Relaxed structures from a DFT study of Ge on Si's site at the Si core of the basal 30° Shockley partial in SiC (P63mc)

They can include metastable forms and reference structures, such as a clean host or a free molecule. Learned potentials proposed many of the starting structures, and made any amorphous part.

The defect in the perfect supercell (C448GeSi447, charge +2), relaxed in r2SCAN:
896
Lattice="18.6574 -20.1532 -1.5388 18.6574 20.1532 1.5388 0 0 12.3107" pbc="T T T"
Si 17.768 -17.63 0.001
C 17.768 -15.737 0
Si 15.991 -15.115 -0.001
Si 21.323 -15.114 -0.001
C 15.992 -13.227 0
C 21.323 -13.226 0
Si 14.215 -12.596 0
Si 19.546 -12.595 -0.001
Si 24.876 -12.596 -0.001
C 14.215 -10.702 0
C 19.546 -10.701 0
C 24.876 -10.702 0
Si 10.662 -10.078 0.001
Si 15.993 -10.077 0.001
Si 21.323 -10.077 0.001
Si 26.654 -10.078 0.001
C 10.662 -8.19 0
C 15.992 -8.189 0
C 21.323 -8.189 0
C 26.653 -8.19 0
Si 7.11 -7.56 0.001
Si 12.439 -7.558 0.001
Si 17.77 -7.558 0.001
Si 23.1 -7.558 0.001
Si 28.43 -7.558 0.001
C 7.111 -5.666 -0.001
C 12.44 -5.664 0
C 17.769 -5.664 0
C 23.099 -5.664 0
C 28.429 -5.665 0
Si 5.335 -5.042 -0.002
Si 10.663 -5.04 -0.001
Si 15.992 -5.039 -0.001
Si 21.322 -5.039 -0.001
Si 26.652 -5.04 -0.001
Si 31.982 -5.04 -0.001
C 5.343 -3.153 -0.004
C 10.664 -3.152 0
C 15.993 -3.152 0
C 21.323 -3.151 0
C 26.652 -3.152 0
C 31.982 -3.152 0
Si 3.57 -2.522 -0.006
Si 8.887 -2.52 -0.001
Si 14.216 -2.52 0
Si 19.546 -2.52 -0.001
Si 24.875 -2.52 0
Si 30.205 -2.52 0
C 3.555 -0.626 0.001
C 8.886 -0.626 0
C 14.216 -0.626 0
C 19.546 -0.626 0
C 24.876 -0.626 0
C 30.206 -0.626 0
C 35.538 -0.626 0
Si 5.333 -0.001 0.001
Si 10.663 -0.002 0.001
Si 15.993 -0.002 0.001
Si 21.323 -0.001 0.001
Si 26.653 -0.001 0.001
Si 31.984 -0.001 0.001
Si 18.654 -20.14 1.546
C 18.655 -18.256 1.543
Si 20.435 -17.63 1.54
C 15.103 -15.74 1.539
C 20.434 -15.737 1.539
Si 18.656 -15.114 1.539
C 13.327 -13.228 1.539
C 18.657 -13.226 1.539
C 23.988 -13.227 1.539
Si 16.88 -12.595 1.538
Si 22.211 -12.595 1.538
C 11.55 -10.703 1.539
C 16.881 -10.701 1.539
C 22.211 -10.701 1.539
Si 13.327 -10.078 1.54
Si 18.658 -10.077 1.54
Si 23.988 -10.078 1.54
C 7.997 -8.191 1.539
C 13.327 -8.19 1.539
C 18.658 -8.189 1.539
C 23.988 -8.19 1.539
C 29.318 -8.19 1.539
Si 9.775 -7.559 1.54
Si 15.104 -7.558 1.54
Si 20.435 -7.558 1.54
Si 25.765 -7.558 1.54
C 9.775 -5.665 1.539
C 15.104 -5.664 1.539
C 20.434 -5.664 1.539
C 25.764 -5.664 1.539
C 31.094 -5.665 1.539
Si 7.998 -5.041 1.538
Si 13.327 -5.04 1.538
Si 18.657 -5.039 1.538
Si 23.987 -5.039 1.538
Si 29.317 -5.04 1.538
C 8 -3.153 1.539
C 13.328 -3.152 1.539
C 18.658 -3.151 1.539
C 23.988 -3.152 1.539
C 29.317 -3.152 1.539
Si 6.224 -2.521 1.538
Si 11.551 -2.52 1.538
Si 16.881 -2.52 1.538
Si 22.211 -2.52 1.538
Si 27.54 -2.52 1.538
Si 32.87 -2.52 1.538
C 0.889 -0.558 1.539
C 6.221 -0.626 1.539
C 11.551 -0.626 1.539
C 16.881 -0.626 1.539
C 22.211 -0.626 1.539
C 27.541 -0.626 1.539
C 32.872 -0.626 1.539
Si 2.674 0.014 1.54
Si 7.998 -0.001 1.54
Si 13.328 -0.002 1.54
Si 18.658 -0.001 1.54
Si 23.988 -0.001 1.54
Si 29.319 -0.001 1.54
Si 34.65 -0.002 1.54
C 2.671 1.898 1.539
C 7.997 1.887 1.539
C 13.327 1.886 1.539
C 18.658 1.886 1.539
C 23.988 1.887 1.539
C 29.319 1.886 1.539
C 34.649 1.887 1.539
Si 4.446 2.524 1.54
Si 9.774 2.518 1.54
Si 15.104 2.518 1.54
Si 20.435 2.518 1.54
Si 25.765 2.518 1.54
Si 31.096 2.518 1.54
C 4.444 4.416 1.539
C 9.773 4.412 1.539
C 15.103 4.412 1.539
C 20.434 4.412 1.539
C 25.765 4.412 1.539
C 31.096 4.412 1.539
Si 7.996 5.037 1.538
Si 13.326 5.036 1.538
Si 18.657 5.036 1.538
Si 23.988 5.037 1.538
Si 29.318 5.037 1.538
C 7.996 6.925 1.539
C 13.326 6.924 1.539
C 18.657 6.924 1.539
C 23.989 6.924 1.539
C 29.319 6.925 1.539
Si 11.549 7.556 1.538
Si 16.88 7.556 1.538
Si 22.211 7.556 1.538
Si 27.542 7.556 1.538
C 16.88 9.449 1.539
C 22.212 9.45 1.539
C 11.549 9.45 1.539
C 27.543 9.45 1.539
Si 13.327 10.074 1.54
Si 18.658 10.074 1.54
Si 23.99 10.073 1.539
C 13.326 11.962 1.539
C 18.657 11.962 1.538
C 23.99 11.96 1.538
Si 15.103 12.593 1.539
Si 20.435 12.593 1.539
C 15.102 14.488 1.538
C 20.434 14.488 1.539
Si 18.651 15.101 1.528
C 18.624 16.977 1.484
Si 16.867 17.631 1.528
Si 17.767 -17.629 3.081
C 17.768 -15.737 3.079
Si 15.991 -15.114 3.077
Si 21.323 -15.114 3.077
C 15.992 -13.227 3.078
C 21.323 -13.227 3.078
Si 14.215 -12.596 3.077
Si 19.546 -12.595 3.077
Si 24.876 -12.596 3.077
C 14.215 -10.702 3.078
C 19.546 -10.701 3.078
C 24.876 -10.702 3.078
Si 10.662 -10.078 3.079
Si 15.993 -10.077 3.079
Si 21.323 -10.077 3.079
Si 26.654 -10.078 3.079
C 10.662 -8.19 3.078
C 15.992 -8.19 3.078
C 21.323 -8.189 3.078
C 26.653 -8.19 3.078
Si 7.11 -7.56 3.079
Si 12.439 -7.558 3.079
Si 17.77 -7.558 3.079
Si 23.1 -7.558 3.079
Si 28.43 -7.558 3.078
C 7.111 -5.666 3.078
C 12.44 -5.664 3.078
C 17.769 -5.664 3.078
C 23.099 -5.664 3.077
C 28.429 -5.665 3.078
Si 5.335 -5.042 3.077
Si 10.663 -5.04 3.077
Si 15.992 -5.039 3.077
Si 21.322 -5.039 3.077
Si 26.652 -5.04 3.077
Si 31.982 -5.04 3.077
C 5.343 -3.153 3.082
C 10.664 -3.152 3.078
C 15.993 -3.152 3.078
C 21.323 -3.151 3.078
C 26.652 -3.152 3.078
C 31.982 -3.152 3.078
Si 3.57 -2.522 3.082
Si 8.887 -2.52 3.078
Si 14.216 -2.52 3.077
Si 19.546 -2.52 3.077
Si 24.875 -2.52 3.077
Si 30.205 -2.52 3.077
C 3.555 -0.626 3.077
C 8.886 -0.626 3.078
C 14.216 -0.626 3.078
C 19.546 -0.626 3.078
C 24.876 -0.626 3.078
C 30.206 -0.626 3.078
C 35.538 -0.626 3.079
Si 5.333 -0.001 3.079
Si 10.663 -0.002 3.079
Si 15.993 -0.002 3.079
Si 21.323 -0.001 3.079
Si 26.653 -0.001 3.079
Si 31.984 -0.001 3.079
C 5.332 1.888 3.078
C 10.662 1.886 3.078
C 15.992 1.886 3.078
C 21.323 1.886 3.078
C 26.653 1.887 3.078
C 31.984 1.887 3.078
Si 7.109 2.519 3.079
Si 12.439 2.518 3.079
Si 17.769 2.518 3.079
Si 23.1 2.518 3.079
Si 28.43 2.518 3.079
Si 33.761 2.519 3.079
C 7.108 4.413 3.078
C 12.438 4.412 3.078
C 17.769 4.412 3.078
C 23.1 4.412 3.078
C 28.43 4.412 3.078
Si 5.331 5.039 3.077
Si 10.661 5.037 3.077
Si 15.992 5.036 3.077
Si 21.322 5.036 3.077
Si 26.653 5.037 3.077
Si 31.983 5.037 3.077
C 10.661 6.925 3.078
C 15.992 6.924 3.078
C 21.323 6.924 3.078
C 26.654 6.924 3.078
Si 8.884 7.557 3.077
Si 14.215 7.556 3.077
Si 19.546 7.556 3.077
Si 24.877 7.556 3.077
Si 30.207 7.557 3.077
C 14.215 9.45 3.078
C 19.546 9.45 3.078
C 24.877 9.45 3.078
C 8.884 9.451 3.078
Si 10.661 10.075 3.079
Si 15.992 10.074 3.079
Si 21.324 10.074 3.079
Si 26.655 10.074 3.079
C 15.991 11.962 3.078
C 21.324 11.962 3.078
Si 12.438 12.594 3.079
Si 17.769 12.593 3.079
Si 23.104 12.589 3.079
C 17.768 14.488 3.078
C 23.109 14.48 3.078
Si 15.991 15.113 3.077
Si 21.334 15.101 3.077
C 15.991 17.002 3.078
C 21.389 16.977 3.078
Ge 19.546 17.633 3.077
C 18.657 -18.266 4.617
Si 20.434 -17.634 4.617
C 15.103 -15.74 4.617
C 20.434 -15.74 4.616
Si 18.657 -15.114 4.616
C 13.327 -13.228 4.617
C 18.658 -13.227 4.617
C 23.988 -13.228 4.617
Si 16.88 -12.596 4.616
Si 22.211 -12.596 4.616
C 11.55 -10.703 4.617
C 16.881 -10.702 4.617
C 22.211 -10.702 4.617
Si 13.327 -10.078 4.618
Si 18.658 -10.077 4.618
Si 23.988 -10.077 4.618
C 7.997 -8.191 4.617
C 13.327 -8.19 4.617
C 18.658 -8.189 4.617
C 23.988 -8.19 4.617
C 29.318 -8.19 4.617
Si 9.774 -7.559 4.618
Si 15.104 -7.558 4.617
Si 20.435 -7.558 4.617
Si 25.765 -7.558 4.617
C 9.775 -5.665 4.617
C 15.104 -5.664 4.617
C 20.434 -5.664 4.616
C 25.764 -5.664 4.616
C 31.094 -5.665 4.616
Si 7.998 -5.04 4.616
Si 13.327 -5.04 4.616
Si 18.657 -5.039 4.616
Si 23.987 -5.039 4.615
Si 29.317 -5.04 4.616
C 8.001 -3.152 4.618
C 13.328 -3.152 4.617
C 18.658 -3.151 4.617
C 23.988 -3.152 4.617
C 29.317 -3.152 4.617
Si 6.226 -2.521 4.618
Si 11.551 -2.52 4.616
Si 16.881 -2.52 4.616
Si 22.21 -2.52 4.616
Si 27.54 -2.52 4.616
Si 32.866 -2.521 4.619
C 0.888 -0.626 4.617
C 6.221 -0.626 4.617
C 11.551 -0.626 4.617
C 16.881 -0.626 4.617
C 22.211 -0.626 4.617
C 27.541 -0.626 4.617
C 32.871 -0.626 4.617
Si 2.666 -0.002 4.617
Si 7.998 -0.001 4.618
Si 13.328 -0.002 4.618
Si 18.658 -0.001 4.618
Si 23.988 -0.001 4.618
Si 29.318 -0.001 4.618
Si 34.649 -0.001 4.619
C 2.665 1.887 4.616
C 7.997 1.887 4.617
C 13.327 1.886 4.617
C 18.658 1.886 4.617
C 23.988 1.887 4.617
C 29.318 1.886 4.617
C 34.649 1.887 4.617
Si 4.443 2.519 4.617
Si 9.774 2.518 4.618
Si 15.104 2.518 4.617
Si 20.435 2.518 4.617
Si 25.765 2.518 4.617
Si 31.096 2.518 4.617
C 4.442 4.413 4.616
C 9.773 4.412 4.617
C 15.104 4.412 4.616
C 20.434 4.412 4.616
C 25.765 4.412 4.616
C 31.095 4.412 4.617
Si 7.996 5.037 4.616
Si 13.326 5.036 4.616
Si 18.657 5.036 4.616
Si 23.988 5.037 4.616
Si 29.318 5.037 4.616
C 7.996 6.925 4.617
C 13.326 6.924 4.617
C 18.657 6.924 4.617
C 23.989 6.924 4.617
C 29.319 6.925 4.617
Si 11.549 7.556 4.616
Si 16.88 7.556 4.616
Si 22.211 7.556 4.616
Si 27.542 7.556 4.616
C 16.88 9.449 4.617
C 22.212 9.45 4.617
C 11.549 9.45 4.617
C 27.543 9.45 4.617
Si 13.327 10.074 4.618
Si 18.658 10.074 4.618
Si 23.99 10.073 4.618
C 13.326 11.962 4.617
C 18.657 11.962 4.617
C 23.99 11.96 4.618
Si 15.103 12.593 4.617
Si 20.435 12.593 4.618
C 15.102 14.488 4.617
C 20.434 14.488 4.616
Si 18.651 15.101 4.625
Si 16.867 17.631 4.626
C 18.624 16.977 4.672
Si 17.769 -17.634 6.156
C 17.769 -15.74 6.155
Si 15.991 -15.116 6.155
Si 21.322 -15.116 6.154
C 15.992 -13.228 6.156
C 21.323 -13.227 6.155
Si 14.215 -12.596 6.155
Si 19.546 -12.595 6.155
Si 24.876 -12.596 6.155
C 14.216 -10.702 6.156
C 19.546 -10.701 6.156
C 24.876 -10.702 6.156
Si 10.662 -10.078 6.157
Si 15.993 -10.077 6.157
Si 21.323 -10.077 6.156
Si 26.654 -10.078 6.156
C 10.662 -8.19 6.156
C 15.992 -8.19 6.155
C 21.323 -8.189 6.155
C 26.653 -8.19 6.155
Si 7.109 -7.559 6.156
Si 12.439 -7.558 6.156
Si 17.77 -7.558 6.156
Si 23.1 -7.558 6.156
Si 28.43 -7.559 6.156
C 7.109 -5.665 6.155
C 12.44 -5.664 6.155
C 17.769 -5.664 6.155
C 23.099 -5.664 6.155
C 28.429 -5.665 6.155
Si 5.331 -5.04 6.154
Si 10.663 -5.04 6.155
Si 15.992 -5.04 6.154
Si 21.322 -5.039 6.154
Si 26.652 -5.04 6.154
Si 31.981 -5.041 6.155
C 5.332 -3.152 6.156
C 10.664 -3.152 6.156
C 15.993 -3.152 6.156
C 21.323 -3.151 6.156
C 26.652 -3.152 6.155
C 31.979 -3.153 6.157
Si 3.555 -2.52 6.155
Si 8.887 -2.52 6.156
Si 14.216 -2.52 6.155
Si 19.546 -2.52 6.155
Si 24.875 -2.52 6.155
Si 30.203 -2.52 6.155
C 3.554 -0.626 6.156
C 8.886 -0.626 6.156
C 14.216 -0.626 6.156
C 19.546 -0.626 6.156
C 24.876 -0.626 6.156
C 30.206 -0.626 6.156
C 35.537 -0.627 6.156
Si -0.001 -0.001 6.157
Si 5.332 -0.001 6.156
Si 10.663 -0.002 6.157
Si 15.993 -0.002 6.157
Si 21.323 -0.001 6.156
Si 26.653 -0.001 6.156
Si 31.983 -0.001 6.157
C 5.331 1.887 6.155
C 10.662 1.886 6.156
C 15.992 1.886 6.155
C 21.323 1.886 6.155
C 26.653 1.887 6.155
C 31.983 1.887 6.156
Si 7.108 2.518 6.156
Si 12.439 2.518 6.156
Si 17.77 2.518 6.156
Si 23.1 2.518 6.156
Si 28.43 2.518 6.156
Si 33.76 2.519 6.157
C 7.108 4.413 6.155
C 12.438 4.412 6.155
C 17.769 4.412 6.155
C 23.1 4.412 6.155
C 28.43 4.412 6.155
Si 5.33 5.037 6.154
Si 10.661 5.037 6.155
Si 15.992 5.036 6.154
Si 21.323 5.036 6.154
Si 26.653 5.037 6.154
Si 31.983 5.037 6.155
C 10.661 6.925 6.156
C 15.992 6.924 6.156
C 21.323 6.924 6.156
C 26.654 6.924 6.156
Si 8.884 7.557 6.155
Si 14.214 7.555 6.155
Si 19.546 7.556 6.155
Si 24.877 7.556 6.155
Si 30.207 7.557 6.155
C 14.214 9.449 6.156
C 19.546 9.449 6.156
C 24.877 9.449 6.156
C 8.884 9.45 6.156
Si 10.661 10.075 6.157
Si 15.991 10.073 6.157
Si 21.324 10.074 6.157
Si 26.655 10.074 6.157
C 15.99 11.96 6.156
C 21.323 11.962 6.156
Si 12.438 12.594 6.156
Si 17.767 12.589 6.159
Si 23.101 12.594 6.156
C 17.764 14.479 6.162
C 23.101 14.488 6.155
Si 15.988 15.111 6.157
Si 21.323 15.113 6.154
C 15.982 16.999 6.162
C 21.323 17.002 6.155
Si 19.542 17.631 6.169
C 18.657 -18.266 7.694
Si 20.434 -17.634 7.695
C 15.103 -15.74 7.694
C 20.434 -15.74 7.694
Si 18.657 -15.114 7.693
C 13.327 -13.228 7.694
C 18.658 -13.227 7.694
C 23.988 -13.228 7.694
Si 16.88 -12.596 7.694
Si 22.211 -12.596 7.693
C 11.55 -10.703 7.695
C 16.881 -10.702 7.695
C 22.211 -10.702 7.694
Si 13.328 -10.078 7.695
Si 18.658 -10.077 7.695
Si 23.988 -10.077 7.695
C 7.997 -8.19 7.694
C 13.327 -8.19 7.694
C 18.658 -8.189 7.694
C 23.988 -8.19 7.694
C 29.317 -8.191 7.694
Si 9.774 -7.559 7.695
Si 15.105 -7.558 7.695
Si 20.435 -7.558 7.695
Si 25.765 -7.558 7.695
C 9.774 -5.664 7.694
C 15.104 -5.664 7.694
C 20.434 -5.664 7.694
C 25.764 -5.664 7.694
C 31.093 -5.665 7.694
Si 7.997 -5.04 7.693
Si 13.328 -5.04 7.693
Si 18.657 -5.039 7.693
Si 23.987 -5.039 7.693
Si 29.316 -5.04 7.693
C 7.998 -3.152 7.694
C 13.329 -3.152 7.694
C 18.658 -3.151 7.694
C 23.988 -3.152 7.694
C 29.315 -3.152 7.694
Si 6.22 -2.52 7.694
Si 11.552 -2.52 7.694
Si 16.881 -2.52 7.694
Si 22.21 -2.52 7.694
Si 27.539 -2.52 7.694
Si 32.868 -2.521 7.694
C 0.888 -0.626 7.694
C 6.22 -0.626 7.695
C 11.551 -0.626 7.695
C 16.881 -0.626 7.695
C 22.211 -0.626 7.695
C 27.541 -0.626 7.694
C 32.871 -0.626 7.695
Si 2.666 -0.001 7.695
Si 7.998 -0.001 7.695
Si 13.328 -0.001 7.695
Si 18.658 -0.001 7.695
Si 23.988 -0.001 7.695
Si 29.318 -0.001 7.695
Si 34.648 -0.001 7.695
C 2.665 1.887 7.694
C 7.996 1.887 7.694
C 13.327 1.886 7.694
C 18.658 1.886 7.694
C 23.988 1.886 7.694
C 29.318 1.887 7.694
C 34.649 1.887 7.694
Si 4.443 2.519 7.695
Si 9.774 2.518 7.695
Si 15.104 2.518 7.695
Si 20.435 2.518 7.695
Si 25.765 2.518 7.695
Si 31.095 2.519 7.695
C 4.442 4.413 7.694
C 9.773 4.412 7.694
C 15.104 4.412 7.694
C 20.434 4.412 7.694
C 25.765 4.412 7.694
C 31.095 4.412 7.694
Si 7.996 5.037 7.693
Si 13.326 5.036 7.693
Si 18.657 5.036 7.693
Si 23.988 5.036 7.693
Si 29.318 5.037 7.693
C 7.996 6.925 7.694
C 13.326 6.924 7.694
C 18.658 6.924 7.694
C 23.988 6.924 7.694
C 29.319 6.925 7.694
Si 11.549 7.556 7.694
Si 16.88 7.555 7.694
Si 22.211 7.556 7.694
Si 27.542 7.556 7.694
C 11.549 9.45 7.695
C 16.88 9.449 7.695
C 22.212 9.45 7.695
C 27.543 9.45 7.695
Si 13.326 10.074 7.695
Si 18.658 10.072 7.696
Si 23.989 10.074 7.695
C 13.325 11.962 7.694
C 18.658 11.96 7.695
C 23.989 11.963 7.694
Si 15.102 12.593 7.695
Si 20.434 12.593 7.695
C 15.1 14.487 7.695
C 20.434 14.488 7.694
Si 18.655 15.111 7.695
C 18.655 16.999 7.702
Si 16.877 17.632 7.696
Si 17.767 -17.629 9.231
C 17.768 -15.737 9.231
Si 15.991 -15.114 9.232
Si 21.323 -15.115 9.232
C 15.992 -13.227 9.233
C 21.323 -13.227 9.233
Si 14.215 -12.596 9.233
Si 19.546 -12.595 9.232
Si 24.876 -12.596 9.232
C 14.215 -10.702 9.233
C 19.546 -10.701 9.233
C 24.876 -10.702 9.233
Si 10.662 -10.078 9.234
Si 15.993 -10.077 9.234
Si 21.323 -10.077 9.234
Si 26.653 -10.078 9.234
C 10.662 -8.19 9.233
C 15.992 -8.19 9.233
C 21.323 -8.189 9.233
C 26.653 -8.19 9.233
Si 7.109 -7.559 9.234
Si 12.439 -7.558 9.234
Si 17.77 -7.558 9.234
Si 23.1 -7.558 9.234
Si 28.43 -7.559 9.234
C 7.109 -5.665 9.233
C 12.44 -5.664 9.233
C 17.769 -5.664 9.233
C 23.099 -5.664 9.233
C 28.429 -5.665 9.233
Si 5.331 -5.04 9.232
Si 10.663 -5.04 9.232
Si 15.992 -5.04 9.232
Si 21.322 -5.039 9.232
Si 26.652 -5.04 9.232
Si 31.981 -5.041 9.231
C 5.332 -3.152 9.233
C 10.664 -3.152 9.233
C 15.993 -3.152 9.233
C 21.323 -3.151 9.233
C 26.652 -3.152 9.233
C 31.979 -3.153 9.232
Si 3.555 -2.52 9.232
Si 8.887 -2.52 9.232
Si 14.216 -2.52 9.233
Si 19.546 -2.52 9.232
Si 24.875 -2.52 9.232
Si 30.203 -2.52 9.232
C 3.554 -0.626 9.233
C 8.886 -0.626 9.233
C 14.216 -0.626 9.233
C 19.546 -0.626 9.233
C 24.876 -0.626 9.233
C 30.206 -0.626 9.233
C 35.537 -0.627 9.233
Si -0.001 -0.001 9.234
Si 5.332 -0.001 9.234
Si 10.663 -0.002 9.234
Si 15.993 -0.002 9.234
Si 21.323 -0.001 9.234
Si 26.653 -0.001 9.234
Si 31.983 -0.001 9.234
C 5.331 1.887 9.233
C 10.662 1.886 9.233
C 15.992 1.886 9.233
C 21.323 1.886 9.233
C 26.653 1.887 9.233
C 31.983 1.887 9.233
Si 7.108 2.518 9.234
Si 12.439 2.518 9.234
Si 17.77 2.518 9.234
Si 23.1 2.518 9.234
Si 28.43 2.518 9.234
Si 33.76 2.519 9.234
C 7.108 4.413 9.233
C 12.438 4.412 9.233
C 17.769 4.412 9.233
C 23.1 4.412 9.233
C 28.43 4.412 9.233
Si 5.33 5.037 9.232
Si 10.661 5.037 9.232
Si 15.992 5.036 9.232
Si 21.323 5.036 9.232
Si 26.653 5.037 9.232
Si 31.983 5.037 9.232
C 10.661 6.925 9.233
C 15.992 6.924 9.233
C 21.323 6.924 9.233
C 26.654 6.925 9.233
Si 8.884 7.557 9.232
Si 14.214 7.555 9.232
Si 19.546 7.555 9.232
Si 24.877 7.556 9.232
Si 30.207 7.557 9.232
C 14.215 9.449 9.233
C 19.547 9.448 9.233
C 8.884 9.45 9.233
C 24.877 9.45 9.233
Si 10.661 10.075 9.234
Si 15.992 10.073 9.234
Si 21.324 10.074 9.234
Si 26.654 10.075 9.234
C 15.991 11.961 9.233
C 21.323 11.962 9.233
Si 12.437 12.594 9.234
Si 17.768 12.592 9.234
Si 23.1 12.594 9.234
C 17.767 14.486 9.233
C 23.1 14.488 9.233
Si 15.989 15.111 9.232
Si 21.322 15.113 9.232
C 15.988 17 9.233
C 21.323 17.001 9.233
Si 19.544 17.632 9.232
Si 18.654 -20.14 10.766
C 18.655 -18.256 10.768
Si 20.435 -17.63 10.772
C 15.103 -15.74 10.772
C 20.434 -15.737 10.771
Si 18.656 -15.114 10.77
C 13.327 -13.228 10.772
C 18.657 -13.226 10.772
C 23.988 -13.227 10.772
Si 16.88 -12.595 10.771
Si 22.211 -12.595 10.771
C 11.55 -10.703 10.772
C 16.881 -10.701 10.772
C 22.211 -10.701 10.772
Si 13.327 -10.078 10.773
Si 18.658 -10.077 10.773
Si 23.988 -10.078 10.773
C 7.997 -8.191 10.771
C 13.327 -8.19 10.772
C 18.658 -8.189 10.772
C 23.988 -8.19 10.772
C 29.318 -8.19 10.772
Si 9.774 -7.559 10.773
Si 15.104 -7.558 10.773
Si 20.435 -7.558 10.773
Si 25.765 -7.558 10.773
C 9.775 -5.665 10.771
C 15.104 -5.664 10.772
C 20.434 -5.664 10.772
C 25.764 -5.664 10.772
C 31.094 -5.665 10.772
Si 7.998 -5.04 10.77
Si 13.327 -5.04 10.771
Si 18.657 -5.039 10.771
Si 23.987 -5.039 10.771
Si 29.317 -5.04 10.771
C 8.001 -3.152 10.77
C 13.328 -3.152 10.772
C 18.658 -3.151 10.772
C 23.988 -3.152 10.772
C 29.317 -3.152 10.772
Si 6.225 -2.52 10.769
Si 11.551 -2.52 10.771
Si 16.881 -2.52 10.771
Si 22.21 -2.52 10.771
Si 27.54 -2.52 10.771
Si 32.866 -2.521 10.768
C 0.888 -0.626 10.772
C 6.221 -0.626 10.772
C 11.551 -0.626 10.772
C 16.881 -0.626 10.772
C 22.211 -0.626 10.772
C 27.541 -0.626 10.772
C 32.871 -0.626 10.772
Si 2.666 -0.002 10.773
Si 7.998 -0.001 10.773
Si 13.328 -0.002 10.773
Si 18.658 -0.001 10.773
Si 23.988 -0.001 10.773
Si 29.318 -0.001 10.773
Si 34.648 -0.001 10.772
C 2.665 1.887 10.772
C 7.997 1.887 10.772
C 13.327 1.886 10.772
C 18.658 1.886 10.772
C 23.988 1.886 10.772
C 29.318 1.886 10.772
C 34.649 1.888 10.771
Si 4.443 2.519 10.773
Si 9.774 2.518 10.773
Si 15.104 2.518 10.773
Si 20.435 2.518 10.773
Si 25.765 2.518 10.773
Si 31.096 2.518 10.773
C 4.442 4.413 10.772
C 9.773 4.412 10.772
C 15.104 4.412 10.772
C 20.434 4.412 10.772
C 25.765 4.412 10.772
C 31.095 4.412 10.772
Si 7.996 5.037 10.771
Si 13.326 5.036 10.771
Si 18.657 5.036 10.771
Si 23.988 5.036 10.771
Si 29.318 5.037 10.771
C 7.996 6.925 10.772
C 13.326 6.924 10.772
C 18.658 6.924 10.772
C 23.988 6.924 10.772
C 29.319 6.925 10.772
Si 11.549 7.556 10.771
Si 16.88 7.555 10.771
Si 22.211 7.556 10.771
Si 27.542 7.556 10.771
C 11.549 9.45 10.772
C 16.88 9.449 10.772
C 22.212 9.45 10.772
C 27.543 9.45 10.772
Si 13.326 10.074 10.773
Si 18.658 10.072 10.773
Si 23.989 10.074 10.773
C 13.325 11.962 10.772
C 18.658 11.96 10.771
C 23.989 11.963 10.772
Si 15.102 12.593 10.772
Si 20.434 12.594 10.773
C 15.1 14.487 10.771
C 20.434 14.488 10.772
Si 18.655 15.111 10.769
C 18.655 16.999 10.764
Si 16.877 17.632 10.769
C 5.332 1.888 12.311
C 10.662 1.886 12.311
C 15.992 1.886 12.311
C 21.323 1.886 12.311
C 26.653 1.887 12.311
C 31.984 1.887 12.311
Si 7.109 2.519 12.311
Si 12.439 2.518 12.312
Si 17.769 2.518 12.312
Si 23.1 2.518 12.311
Si 28.43 2.518 12.312
Si 33.761 2.519 12.311
C 7.108 4.413 12.31
C 12.438 4.412 12.311
C 17.769 4.412 12.311
C 23.1 4.412 12.31
C 28.43 4.412 12.311
Si 5.331 5.039 12.309
Si 10.661 5.037 12.31
Si 15.992 5.036 12.31
Si 21.323 5.036 12.31
Si 26.653 5.037 12.31
Si 31.983 5.037 12.31
C 10.661 6.925 12.311
C 15.992 6.924 12.311
C 21.323 6.924 12.311
C 26.654 6.924 12.311
Si 8.884 7.557 12.31
Si 14.214 7.555 12.31
Si 19.546 7.556 12.31
Si 24.877 7.556 12.31
Si 30.207 7.557 12.31
C 14.214 9.449 12.311
C 19.546 9.449 12.311
C 24.877 9.449 12.31
C 8.884 9.451 12.311
Si 10.661 10.075 12.312
Si 15.991 10.073 12.312
Si 21.324 10.074 12.312
Si 26.655 10.074 12.312
C 15.99 11.96 12.31
C 21.323 11.962 12.31
Si 12.438 12.594 12.312
Si 17.767 12.589 12.309
Si 23.101 12.594 12.312
C 17.764 14.479 12.304
C 23.101 14.488 12.311
Si 15.988 15.111 12.307
Si 21.323 15.113 12.31
C 15.981 16.999 12.304
C 21.323 17.002 12.312
Si 19.542 17.631 12.296
